Calculations on Ge-I with DFT-r2SCAN yield a bulk modulus K of 72 GPa. In the lab, Ge (Fd-3m) shows a bulk modulus of 77.2 GPa (diamond, 298 K).
With SevenNet-0 (machine-learned potential), we obtain for MgZn3CdO5 (space group Cm, No. 8) a bulk modulus K of 118 GPa.
Calculations on In2GaAlSb4 (space group Pmm2, No. 25) with DFT-r2SCAN yield a bulk modulus K of 50 GPa.
With DFT-PBEsol, we obtain for ordered Hf0.5Zr0.5N (space group Pmma, No. 51) a bulk modulus K of 275 GPa.
With MACE-MPA-0 (machine-learned potential), we obtain for TiWSi4 (space group F222, No. 22) a bulk modulus K of 215 GPa.
Calculations on ordered Na0.25Li0.75Cl (space group Pm-3m, No. 221) with PET-OMat-S (machine-learned potential) yield a bulk modulus K of 30 GPa.
With DFT-PBEsol, we obtain for ordered In0.8Ga0.2P (space group Imm2, No. 44) a bulk modulus K of 70 GPa.
With GFN1-xTB (tight binding), we obtain for Si7C (space group P-43m) a bulk modulus K of 106 GPa.